DFT results

Within HISS, a substitutional Mn impurity at the Sn site in rutile SnO2 (P4_2/mnm, No. 136) (spin magnetic moments of 4 and 3 μB in charge states +1 and 0, respectively) (remark: such values missed their lab check) is found to have a FWHM at 0 K of the luminescence from electron capture by a centre of charge +1 of 0.54 eV. B on Si's site next to a vacancy of Si in zinc-blende SiGe (F-43m) (an ordered alloy, net spin 2 μB at charge -1 and 1 μB at charge -2) was studied in r²SCAN (remark: the spin is unsure; the pair isn't bound at some charges; such values missed their lab check), where its FWHM at 0 K of the luminescence from electron capture by a centre of charge -1 equals 0.05 eV and its emission bandwidth at 0 K for hole capture by a center of charge -2 equals 0.09 eV. Antisite Ga on the P sublattice in zinc-blende GaP (F-43m, No. 216) (spin magnetic moments of 3 and 2 μB in charge states +1 and 0, respectively) was studied in DD-r2SCAN (remark: the spin is unsure; such values missed their lab check), where its FWHM at 0 K of the luminescence from electron capture by a centre of charge +1 equals 0.20 eV. A substitutional Pd impurity at the Zr site in monoclinic ZrO2 (P2_1/c, No. 14) (N↑ − N↓ equivalent to 1 μB at q = -1 and 0 μB at q = -2, higher-lying local minimum at q = -2) was studied in HISS (remark: a lower electronic state was found; the host also self-traps holes; such values missed their lab check), where its emission bandwidth at 0 K for hole capture by a center of charge -2 equals 0.55 eV. A defect pair of N in an interstitial position and a substitutional N impurity at the C site in 4H-SiC (P6_3mc, No. 186) (hexagonal C site, spin moment 1 μB in charge state +1 and 0 μB in charge state 0, metastable in charge state +1) was studied in HSE (remark: such values missed their lab check), where its FWHM at 0 K of the luminescence from electron capture by a centre of charge +1 equals 0.48 eV. Within DD-r2SCAN, interstitial Ta in wurtzite GaN (P63mc) (net spin 1 μB at charge +4 and 0 μB at charge +3, in a metastable form at charge +4) (remark: the same atoms are lower as another defect; an unsure charge correction; such values missed their lab check) is found to have a FWHM at 0 K of the luminescence from electron capture by a centre of charge +4 of 0.42 eV. Interstitial W in alpha-Al2O3 (R-3c) (net spin 1 μB at charge -1 and 0 μB at charge -2) was studied in HISS (remark: one charge is never the lowest (negative U); such values missed their lab check), where its emission bandwidth at 0 K for hole capture by a center of charge -2 equals 0.70 eV. Within DD-r2SCAN, a substitutional Tc impurity at the Si site in beta-Si3N4 (P6_3/m, No. 176) (N↑ − N↓ equivalent to 0 μB at q = -3 and 1 μB at q = -4, higher-lying local minimum at q = -4) (remark: one charge is never the lowest (negative U); an unsure charge correction; such values missed their lab check) is found to have an emission bandwidth at 0 K for hole capture by a center of charge -4 of 0.52 eV. Au on Si's site next to Ge on Si's site in diamond cubic Si (Fd-3m) (net spin 2 μB at charge +1 and 3 μB at charge 0) was studied in HISS (remark: the spin is unsure; such values missed their lab check), where its FWHM at 0 K of the luminescence from electron capture by a centre of charge +1 equals 0.11 eV and its emission bandwidth at 0 K for hole capture by a center of charge 0 equals 0.11 eV. C on O's site in HfO2 (Pca21) (on the O site with 4 Hf neighbours at a mean 2.18 Å, net spin 1 μB at charge -1 and 0 μB at charge -2) was studied in HISS (remark: such values missed their lab check), where its FWHM at 0 K of the luminescence from electron capture by a centre of charge -1 equals 0.51 eV and its emission bandwidth at 0 K for hole capture by a center of charge -2 equals 0.50 eV. Within HISS, a substitutional Mn impurity at the Y site in cubic Y2O3 (Ia-3, No. 206) (6-coordinate Y site, mean Y–O bond length 2.28 Å, spin-only moments 3 μB (charge +1) and 4 μB (charge 0)) (remark: such values missed their lab check) is found to have a FWHM at 0 K of the luminescence from electron capture by a centre of charge +1 of 0.69 eV. Within DD-r2SCAN, Si on Ge's site next to a vacancy of Ge in diamond-cubic Ge (Fd-3m) (net spin 2 μB at charge -2 and 1 μB at charge -3) (remark: the spin is unsure; the pair isn't bound at some charges; depends on the cell's size; such values missed their lab check) is found to have a FWHM at 0 K of the luminescence from electron capture by a centre of charge -2 of 0.06 eV and an emission bandwidth at 0 K for hole capture by a center of charge -3 of 0.04 eV. A defect pair of the O self-interstitial and a substitutional Al impurity at the Zn site in InGaZnO4 (P2/m, No. 10) (ordered cations, spin moment of 1 μB in the 0 charge state and 0 μB in the -1 charge state) was studied in DD-r2SCAN (remark: one charge is never the lowest (negative U); such values missed their lab check), where its emission bandwidth at 0 K for hole capture by a center of charge -1 equals 0.45 eV. Within HISS, a missing O atom in ZrSiO4 (I4_1/amd, No. 141) (N↑ − N↓ equivalent to 1 μB at q = -1 and 0 μB at q = -2, higher-lying local minimum at q = -1) (remark: the spin is unsure; a lower electronic state was found; such values missed their lab check) is found to have an emission bandwidth at 0 K for hole capture by a center of charge -2 of 0.53 eV. Within DD-r2SCAN, Nb on Ga's site in β-Ga2O3 (C2/m) (on the Ga site with 6 O neighbours at a mean 2.00 Å, net spin 0 μB at charge +2 and 1 μB at charge +1) (remark: the host also self-traps holes; such values missed their lab check) is found to have an emission bandwidth at 0 K for hole capture by a center of charge +1 of 0.57 eV. A substitutional Ge impurity at the Hf site in ordered Hf0.5Zr0.5O2 (Pc, No. 7) (spin magnetic moments of 0 and 1 μB in charge states 0 and -1, respectively) was studied in DD-r2SCAN (remark: one charge is never the lowest (negative U); one vibration describes it poorly; the host also self-traps holes; such values missed their lab check), where its emission bandwidth at 0 K for hole capture by a center of charge -1 equals 0.48 eV. A substitutional Ti impurity at the Hf site in HfSiO4 (I4_1/amd, No. 141) (spin magnetic moments of 0 and 1 μB in charge states 0 and -1, respectively) was studied in r²SCAN (remark: such values missed their lab check), where its FWHM at 0 K of the luminescence from electron capture by a centre of charge 0 equals 0.56 eV and its emission bandwidth at 0 K for hole capture by a center of charge -1 equals 0.55 eV. Within HSE, a substitutional Hg impurity at the Ti site in rutile (TiO2) (N↑ − N↓ equivalent to 0 μB at q = 0 and 1 μB at q = -1, higher-lying local minimum at q = 0) (remark: one charge is never the lowest (negative U); depends on the cell's size; such values missed their lab check) is found to have a FWHM at 0 K of the luminescence from electron capture by a centre of charge 0 of 0.60 eV. Substitutional Cd in diamond (C) (spin magnetic moments of 1 and 0 μB in charge states -1 and -2, respectively) was studied in HSE (remark: such values missed their lab check), where its FWHM at 0 K of the luminescence from electron capture by a centre of charge -1 equals 0.18 eV and its emission bandwidth at 0 K for hole capture by a center of charge -2 equals 0.18 eV. A defect pair of H in an interstitial position and a substitutional Zn impurity at the In site in c-In2O3 (at the In site with 6 O neighbors (average distance 2.19 Å), spin moment 1 μB in the +1 charge state and 0 μB in the 0 charge state, with the 0 charge state in a metastable structure) was studied in DD-r2SCAN (remark: such values missed their lab check), where its FWHM at 0 K of the luminescence from electron capture by a centre of charge +1 equals 0.49 eV. Within r²SCAN, interstitial B in alpha-quartz SiO2 (P3221) (net spin 0 μB at charge +1 and 1 μB at charge 0, in a metastable form at charge +1) (remark: one charge is never the lowest (negative U); such values missed their lab check) is found to have a FWHM at 0 K of the luminescence from electron capture by a centre of charge +1 of 0.61 eV and an emission bandwidth at 0 K for hole capture by a center of charge 0 of 0.59 eV. Au in an interstitial position in zinc-blende GaAs (N↑ − N↓ equivalent to 1 μB at q = 0 and 0 μB at q = -1, higher-lying local minimum at q = -1) was studied in r²SCAN (remark: one charge is never the lowest (negative U); such values missed their lab check), where its emission bandwidth at 0 K for hole capture by a center of charge -1 equals 0.12 eV. A substitutional Ti impurity at the Al site in zinc-blende AlAs (spin magnetic moments of 0 and 1 μB in charge states +1 and 0, respectively) was studied in r²SCAN (remark: such values missed their lab check), where its FWHM at 0 K of the luminescence from electron capture by a centre of charge +1 equals 0.16 eV and its emission bandwidth at 0 K for hole capture by a center of charge 0 equals 0.16 eV. Within HISS, a substitutional Si impurity at the La site in hexagonal La2O3 (P-3m1, No. 164) (N↑ − N↓ equivalent to 1 μB at q = 0 and 0 μB at q = -1, higher-lying local minimum at q = -1) (remark: one charge is never the lowest (negative U); depends on the cell's size; the host also self-traps holes; such values missed their lab check) is found to have an emission bandwidth at 0 K for hole capture by a center of charge -1 of 0.43 eV.